## reaction YCl3(thf)(g) + e⁻ → YCl2(thf)(g) + Cl⁻(g), thf: tetrahydrofuran
ωB97M-V//ωB97X-D3(BJ) results
remark: not checked against measurements
reaction threshold energy from thermochemistry at 0 K: 2.14 eV

## polar dissociation of an isolated Cr(CO)5(PF3) molecule to Cr(CO)4(PF3)⁻ and CO⁺ by electron impact
r²SCAN-D4//ωB97X-D3(BJ) results
remark: not checked against measurements
reaction threshold energy from thermochemistry at 0 K: 13.27 eV

## the gas-phase dissociative electron attachment e⁻ + Ti(NHMe)(NMe2)3 → Ti(NMe2)3 + NHMe⁻
r²SCAN-D4//ωB97X-D3(BJ) results
remark: not checked against measurements
reaction threshold energy from thermochemistry at 0 K: 3.28 eV

## gas-phase dissociative electron attachment e⁻ + CrCp(NH2) → CrCp⁻ + NH2
CCSD(T)//ωB97X-D3(BJ) results
remark: not checked against measurements
reaction threshold energy from thermochemistry at 0 K: 2.99 eV

## polar dissociation of an isolated HfCl4(OH2) molecule to HfCl4⁻ and H2O⁺ by electron impact
CCSD(T)//ωB97X-D3(BJ) results
remark: not checked against measurements
reaction threshold energy from thermochemistry at 0 K: 12.04 eV

## gas-phase dissociative electron attachment e⁻ + CoCp(CO)(OH2) → CoCp(OH2)⁻ (rearranged) + CO
r²SCAN-D4//ωB97X-D3(BJ) results
remark: not checked against measurements; a ground state's spin is unsure
reaction threshold energy from thermochemistry at 0 K: 0.21 eV

## gas-phase dissociative electron attachment e⁻ + P(NH2)(NHtBu)2 → P(NHtBu)2⁻ + NH2
ωB97M-V//ωB97X-D3(BJ) results
remark: not checked against measurements
reaction threshold energy from thermochemistry at 0 K: 2.83 eV

## the gas-phase ion-pair formation e⁻ + BMe2(OtBu) → BMe(OtBu)⁺ + CH3⁻ + e⁻
CCSD(T)//ωB97X-D3(BJ) results
remark: not checked against measurements
reaction threshold energy from thermochemistry at 0 K: 9.47 eV

## gas-phase dissociative ionization e⁻ + CoCp(CO)(thf) → Co(CO)(thf) + Cp⁺ + 2 e⁻, thf: tetrahydrofuran
r²SCAN-D4//ωB97X-D3(BJ) results
remark: not checked against measurements; a ground state's spin is unsure
reaction threshold energy from thermochemistry at 0 K: 11.08 eV

## gas-phase dissociative electron attachment e⁻ + VEt3(OH) → VEt2(OH) + C2H5⁻
B2GP-PLYP-D3(BJ)//ωB97X-D3(BJ) results
remark: not checked against measurements
reaction threshold energy from thermochemistry at 0 K: 2.48 eV

## the gas-phase ion-pair formation e⁻ + FeCpMe(CO)2 → FeCpMe(CO)⁻ + CO⁺ + e⁻
r²SCAN-D4//ωB97X-D3(BJ) results
remark: not checked against measurements; the double hybrid and the other functionals disagree
reaction threshold energy from thermochemistry at 0 K: 14.41 eV

## gas-phase ion-pair formation e⁻ + AlCl3(py) → AlCl3⁻ + pyridine⁺ + e⁻, py: pyridine
CCSD(T)//ωB97X-D3(BJ) results
remark: not checked against measurements
reaction threshold energy from thermochemistry at 0 K: 9.63 eV

## gas-phase dissociative ionization e⁻ + MoCl3(NCMe) → MoCl3 + MeCN⁺ + 2 e⁻, NCMe: acetonitrile
CCSD(T)//ωB97X-D3(BJ) results
remark: not checked against measurements
reaction threshold energy from thermochemistry at 0 K: 12.89 eV

## polar dissociation of an isolated W(CO)3(N2) molecule to W(CO)3⁻ and N2⁺ by electron impact
CCSD(T)//ωB97X-D3(BJ) results
remark: not checked against measurements
reaction threshold energy from thermochemistry at 0 K: 14.59 eV

## gas-phase ion-pair formation e⁻ + Nb(NMe2)2 → Nb(NMe2)⁻ + NMe2⁺ (rearranged) + e⁻
CCSD(T)//ωB97X-D3(BJ) results
remark: not checked against measurements
reaction threshold energy from thermochemistry at 0 K: 8.78 eV

## gas-phase dissociative ionization e⁻ + Nb(O)HEt2 → NbHEt2⁺ + O + 2 e⁻
r²SCAN-D4//ωB97X-D3(BJ) results
remark: not checked against measurements
reaction threshold energy from thermochemistry at 0 K: 14.03 eV

## gas-phase dissociative electron attachment e⁻ + VH(vinyl)3 → V(vinyl)3 + H⁻
ωB97M-V//ωB97X-D3(BJ) results
remark: not checked against measurements
reaction threshold energy from thermochemistry at 0 K: 1.09 eV

## gas-phase electron-impact dissociative ionization of Co(CO)2(NO)·THF to Co(CO)2(NO)⁺ + neutral THF, with 2 electrons outgoing, thf: tetrahydrofuran
B2GP-PLYP-D3(BJ)//ωB97X-D3(BJ) results
remark: not checked against measurements
reaction threshold energy from thermochemistry at 0 K: 8.13 eV

## gas-phase ion-pair formation e⁻ + CoCp(thf) → CoCp⁻ + THF⁺ + e⁻, thf: tetrahydrofuran
ωB97M-V//ωB97X-D3(BJ) results
remark: not checked against measurements; a structure keeps a stray imaginary mode
reaction threshold energy from thermochemistry at 0 K: 9.62 eV

## gas-phase dissociative electron attachment e⁻ + Nb(O)HEt2 → Nb(O)HEt⁻ (rearranged) + C2H5
r²SCAN-D4//ωB97X-D3(BJ) results
remark: not checked against measurements
reaction threshold energy from thermochemistry at 0 K: 1.72 eV

## non-attaching electron-impact ion-pair formation AlBr3(py) → AlBr2(py)⁺ + Br⁻ in the gas phase, py: pyridine
CCSD(T)//ωB97X-D3(BJ) results
remark: not checked against measurements
reaction threshold energy from thermochemistry at 0 K: 6.78 eV

## gas-phase dissociative ionization e⁻ + TaF4(NHMe) → TaF4 + NHMe⁺ (rearranged) + 2 e⁻
CCSD(T)//ωB97X-D3(BJ) results
remark: not checked against measurements
reaction threshold energy from thermochemistry at 0 K: 10.02 eV

## gas-phase dissociative electron attachment e⁻ + SiH(NMe2)3 → Si(NMe2)3⁻ + H
CCSD(T)//ωB97X-D3(BJ) results
remark: not checked against measurements
reaction threshold energy from thermochemistry at 0 K: 2.94 eV

## the gas-phase dissociative electron attachment e⁻ + YCl2(NMe2) → YCl(NMe2)⁻ + Cl
ωB97M-V//ωB97X-D3(BJ) results
remark: not checked against measurements
reaction threshold energy from thermochemistry at 0 K: 4.40 eV

## the gas-phase dissociative ionization e⁻ + SiMe3(iBu) → SiMe3 + iBu⁺ (rearranged) + 2 e⁻
CCSD(T)//ωB97X-D3(BJ) results
remark: not checked against measurements
reaction threshold energy from thermochemistry at 0 K: 10.40 eV

## gas-phase dissociative ionization e⁻ + WCp(CO) → WCp + CO⁺ + 2 e⁻
CCSD(T)//ωB97X-D3(BJ) results
remark: not checked against measurements; a ground state's spin is unsure; a structure keeps a stray imaginary mode
reaction threshold energy from thermochemistry at 0 K: 16.19 eV

## gas-phase dissociative electron attachment e⁻ + MgCp2(NH3) → MgCp(NH3)⁻ (as loosely held pieces) + Cp
r²SCAN-D4//ωB97X-D3(BJ) results
remark: not checked against measurements
reaction threshold energy from thermochemistry at 0 K: 2.69 eV

## gas-phase ion-pair formation e⁻ + Ru(NH2)(hfac)(CO)2 → Ru(NH2)(hfac)(CO)⁻ + CO⁺ + e⁻, hfac: hexafluoroacetylacetonato
PBE0-D3(BJ)//ωB97X-D3(BJ) results
remark: not checked against measurements
reaction threshold energy from thermochemistry at 0 K: 13.27 eV

## gas-phase ion-pair formation e⁻ + Ta(CH2SiMe3)Cl4 → Ta(CH2SiMe3)Cl3⁺ + Cl⁻ + e⁻
B2GP-PLYP-D3(BJ)//ωB97X-D3(BJ) results
remark: not checked against measurements
reaction threshold energy from thermochemistry at 0 K: 6.80 eV

## polar dissociation of an isolated Cr(CO)5(N2) molecule to Cr(CO)5⁻ and N2⁺ by electron impact
ωB97M-V//ωB97X-D3(BJ) results
remark: not checked against measurements
reaction threshold energy from thermochemistry at 0 K: 14.87 eV

## the gas-phase ion-pair formation e⁻ + Y(NEtMe)2(OH) → Y(NEtMe)2⁺ (rearranged) + OH⁻ + e⁻
ωB97M-V//ωB97X-D3(BJ) results
remark: not checked against measurements
reaction threshold energy from thermochemistry at 0 K: 8.55 eV

## gas-phase dissociative electron attachment e⁻ + VEt4 → VEt3 + C2H5⁻
PBE0-D3(BJ)//ωB97X-D3(BJ) results
remark: not checked against measurements
reaction threshold energy from thermochemistry at 0 K: 2.31 eV